delta-Pd<sub>2</sub>Al<sub>3</sub>, Co<sub>Pd</sub>, 1 in 18 by vdW-DF-cx (remark: doubtful: the average over energy may be far from the value at the Fermi level itself, and can even change the other way) → electronic density of states near the Fermi level (within about 0.4 eV) 0.251 states/eV per atom
O6 Ta1 Ti2 in No. 136 by HSE06 (remark: doubtful: it includes the strain energy of another functional's geometry) → formation energy -3.1 eV per atom
ordered SrZn<sub>2</sub>In<sub>0.5</sub>Al<sub>1.5</sub> in No. 115, neutral V<sub>Al</sub> (4-fold site), 30-atom cell, from the pure elements by PBEsol → defect formation enthalpy ΔH<sub>f</sub> 1.4 eV
ZrCoBC in P4/nmm, (100) surface, 5.0 Å film by vdW-DF3-opt1 → electronic density of states near the Fermi level (within about 0.2 eV) 0.715 states/eV per atom
TiPd2Zn in I4/mmm, Zr substituting for Ti, 1 in 8 by HSE06 (remark: doubtful: it includes the strain energy of another functional's geometry) → substitution energy -0.2 eV
Mn2 Ni1 Pt6 (0 0 1) surface in No. 69, 11.6 Å film by PBEsol (remark: not the ground state) → electronic density of states near the Fermi level (within about 0.2 eV) 1.078 states/eV per atom, spin polarization near the Fermi level 33.67 %, largest on-site spin moment 3.837 μB
Be1 Fr2 Se2 in No. 72, Al<sub>Be</sub>, 1 in 6 by HSE06 (remark: doubtful: it includes the strain energy of another functional's geometry) → substitution energy 0.9 eV
S2 Se2 Ti5 in No. 12 by r2SCAN → average bond length from Se to its 6 closest atoms 2.632 angstrom, average bond length from S to its 6 closest atoms 2.485 angstrom
TaAu2Cu in P4mm, (110) surface, 10.1 Å film by r2SCAN+SOC (remark: doubtful: it includes the strain energy of another functional's geometry) → surface energy 1.7 J/m^2
ordered SrTa<sub>0.5</sub>Nb<sub>0.5</sub>O<sub>3</sub> in No. 123, neutral Nb<sub>Ta</sub>, 40-atom cell, from the pure elements by AM05 (remark: doubtful: it includes the strain energy of another functional's geometry) → defect formation enthalpy ΔH<sub>f</sub> 0.6 eV
Nb1 Se2 Te2 Zr1 in No. 10, Cl<sub>Te</sub>, 1 in 8 by r2SCAN+D3(BJ) → substitution energy -1.6 eV
ordered Mg<sub>0.5</sub>Zn<sub>0.5</sub>Se in No. 122 by PET-OMat-S (machine-learned potential) → isotropic shear modulus μ (Hill approximation) 21.14 GPa, isotropic Young's modulus in the Voigt–Reuss–Hill (VRH) scheme 55.57 GPa, single-crystal elastic constant C11 68.17 GPa, single-crystal elastic constant C12 41.05 GPa, single-crystal elastic constant C13 41.17 GPa, single-crystal elastic constant C33 66.62 GPa
Hf5 Rh4 Zn1 in No. 123, Nb<sub>Hf</sub> (site 1 of 3), 1 in 20 by r2SCAN+D3(BJ)+SOC (remark: doubtful: it includes the strain energy of another functional's geometry) → substitution energy 1.2 eV
K1 Sc1 Te2 in No. 63 by PET-OMat-S (machine-learned potential) → V/N 33 Å³ per atom
Bi2 Hf1 Pd9 in No. 123 by r2SCAN → lattice constant a 4.053 angstrom, c lattice constant 12.25 angstrom
Nb2 O8 Ta1 V1 in No. 10, Fe<sub>Nb</sub>, 1 in 4 by PBEsol → substitution energy 2.7 eV